Calculated properties

| Crystal | Space group | System | Theory | Remark | DOS within ~0.4 eV of EF [states/eV per atom] | Spin polarisation in the vicinity of the Fermi level [%] | Total spin magnetic moment of the cell [Bohr magnetons] | Largest on-site spin moment [Bohr magnetons] |
|---|---|---|---|---|---|---|---|---|
| MnAuCu6 | P-6m2 | neutral Cu vacancy (site 1 of 2), 24-atom cell | WC | not the ground state | 0.430 | -27.28 | 12.09 | 3.880 |